{"compound": "bare Au(111) substrate", "system": "ordered monolayer of the thiol C4H10S (R-SH → RS* + ½ H2, R = butyl), 3.92 molecules per square nanometre, with 2 in the computational cell", "method": "BEEF-vdW on rev-vdW-DF2 geometries", "remark": "not checked against measurements; without the herringbone reconstruction", "Φ_bare [eV]": 5.39}
{"compound": "bare Ta(110) substrate", "system": "ordered monolayer of the thiol C2H6S (R-SH → RS* + ½ H2, R = ethyl), 4.35 molecules per square nanometre, with 1 in the computational cell", "method": "optB88-vdW on rev-vdW-DF2 geometries", "remark": "not checked against measurements; noisy by about 0.05 eV", "Φ_bare [eV]": 4.99}
{"compound": "bare Cu(100) substrate", "system": "ordered monolayer of the phosphonic acid C18H39O3P (R-PO(OH)2 → RPO3* + H2, R = octadecyl), 3.94 molecules per square nanometre, with 1 in the computational cell", "method": "optB88-vdW on rev-vdW-DF2 geometries", "remark": "not checked against measurements; noisy by about 0.05 eV", "Φ_bare [eV]": 4.82}
{"compound": "bare Mo(110)", "system": "ordered monolayer of the carboxylic acid C13H26O2 (R-COOH → RCOO* + ½ H2, R = dodecyl), 4.77 molecules per nm², 1 per cell", "method": "rev-vdW-DF2", "remark": "not checked against measurements", "Φ_bare [eV]": 4.83}
{"compound": "bare Ag(111) substrate", "system": "ordered monolayer of the thiol C4H10S (R-SH → RS* + ½ H2, R = butyl), 3.97 molecules per square nanometre, with 2 in the computational cell", "method": "rev-vdW-DF2", "remark": "not checked against measurements", "Φ_bare [eV]": 4.80}
{"compound": "bare TiN(100) surface", "system": "ordered monolayer of the thiol C12H26S (R-SH → RS* + ½ H2, R = dodecyl), 3.2 molecules per square nanometre, with 2 in the computational cell", "method": "optB88-vdW on rev-vdW-DF2 geometries", "remark": "not checked against measurements; noisy by about 0.05 eV", "Φ_bare [eV]": 3.19}
{"compound": "bare Ir(111) substrate", "system": "ordered monolayer of the thiol C12H26S (R-SH → RS* + ½ H2, R = dodecyl), 3.93 molecules per square nanometre, with 1 in the computational cell", "method": "optB88-vdW on rev-vdW-DF2 geometries", "remark": "not checked against measurements; noisy by about 0.05 eV", "Φ_bare [eV]": 5.77}
{"compound": "bare W(110) substrate", "system": "ordered monolayer of the sulfonic acid C8H18O3S (R-SO3H → RSO3* + ½ H2, R = octyl), 3.54 molecules per square nanometre, with 1 in the computational cell", "method": "optB88-vdW on rev-vdW-DF2 geometries", "remark": "not checked against measurements; noisy by about 0.05 eV", "Φ_bare [eV]": 5.06}